According to MS1, the (010) surface of IrTe5 (space group C2/m) (4.1 Å film) (remark: doubtful: it includes the strain energy of another functional's geometry) has a surface energy γ of 0.3 J/m².
According to PBEsol, a Fr1 H1 Po1(010) slab (space group #38) (t_film = 12.5 Å) (remark: doubtful) has a surface energy γ of 0.2 J/m².
At the LAK level, an Al1 B1 N2(11-20) slab (space group #160) (t_film = 7.1 Å) (remark: doubtful: it includes the strain energy of another functional's geometry) shows a surface energy γ of 1.4 J/m².
According to r2SCAN, the (11-20) surface of CsAuF6 (space group R-3) (4.0 Å film) has a surface energy γ of 0.1 J/m².
According to BEEF-vdW, a Ge1 Sc2 Se1(10-10) slab (space group #166) (t_film = 4.4 Å) (remark: doubtful: it includes the strain energy of another functional's geometry) has a surface energy γ of 1.0 J/m².
At the rVV10 level, a Co1 Si1 V1(11-20) slab (space group #186) (t_film = 7.7 Å) (remark: doubtful: it includes the strain energy of another functional's geometry) shows a surface energy γ of 2.7 J/m².
According to HSE06, an Ag3 La4 Pd1(110) slab (space group #123) (t_film = 10.6 Å) (remark: doubtful: it includes the strain energy of another functional's geometry) has a surface energy γ of 0.8 J/m².
At the HSE06 level, an Ir1 Ru1(11-20) slab (space group #187) (t_film = 6.8 Å) (remark: doubtful: it includes the strain energy of another functional's geometry) shows a surface energy γ of 3.6 J/m².
According to r2SCAN, an Al1 Pt1 Y2(110) slab (space group #123) (t_film = 10.0 Å) has a surface energy γ of 1.2 J/m².
At the BEEF-vdW level, an Os2 U1(10-10) slab (space group #194) (t_film = 14.0 Å) (remark: doubtful: it includes the strain energy of another functional's geometry) shows a surface energy γ of 2.6 J/m².
According to HSE06, a Mg1 Mn1 Si1(100) slab (space group #129) (t_film = 5.7 Å) (remark: doubtful: it includes the strain energy of another functional's geometry) has a surface energy γ of 1.2 J/m².
According to r²SCAN+SOC, an Ag1 Sc1 Te2(001) slab (space group #113) (t_film = 13.7 Å) (remark: doubtful: it includes the strain energy of another functional's geometry) has a surface energy γ of 0.3 J/m².
According to HSE06, a Cl2 K1 Rb1(110) slab (space group #225) (t_film = 5.4 Å) has a surface energy γ of 0.2 J/m².
At the PBEsol level, a Br2 Cl4 Cs2 Zr1(110) slab (space group #12) (t_film = 12.7 Å) shows a surface energy γ of 0.1 J/m².
According to r2SCAN, an As4 Ga4 In1 P1(010) slab (space group #44) (t_film = 8.1 Å) has a surface energy γ of 0.7 J/m².
According to PET-MAD-S 1.6 (machine-learned potential), a Ca2 N5 W2(001) slab (space group #12) (t_film = 5.7 Å) has a surface energy γ of 0.9 J/m².